Calculated properties

In5GaTe4Se2 in P3m1, neutral Te vacancy (site 4 of 4), 36-atom cell; DFT-PBEsol; density of states within about 0.4 eV of the Fermi level 0.375 states/eV per atom